Computed values

Ba2PtAg (Amm2) was studied in r2SCAN, where its real part of the relative permittivity at 633 nm equals -0.23 and its imaginary part of the dielectric constant at a wavelength of 633 nm equals 11.

Within r2SCAN, Sr2MgPd3Sb4 (P-4m2) is found to have a real part of the relative permittivity at 633 nm of 0.25 and an imaginary part of the dielectric constant at a wavelength of 633 nm of 4.6.

Within r2SCAN, HfSbS (C2/m) is found to have a real part of the relative permittivity at 633 nm of 5.6 and an imaginary part of the dielectric constant at a wavelength of 633 nm of 16.

Ba2Pt2Au (C2/c) was studied in r2SCAN, where its real part of the relative permittivity at 633 nm equals 5.7 and its imaginary part of the dielectric constant at a wavelength of 633 nm equals 14.

AgHf4N3 (R-3m) was studied in r2SCAN, where its real part of the relative permittivity at 633 nm equals -10 and its imaginary part of the dielectric constant at a wavelength of 633 nm equals 19.

La4CuAl (P21/m) was studied in r2SCAN, where its real part of the relative permittivity at 633 nm equals -11 and its imaginary part of the dielectric constant at a wavelength of 633 nm equals 24.

Within r2SCAN+rVV10, La3Bi2Sb (Immm) is found to have a real part of the relative permittivity at 633 nm of 9.8 and an imaginary part of the dielectric constant at a wavelength of 633 nm of 9.5.

Within r2SCAN, Y2MgAu4Si3 (P-4m2) is found to have a real part of the relative permittivity at 633 nm of 3.1 and an imaginary part of the dielectric constant at a wavelength of 633 nm of 15.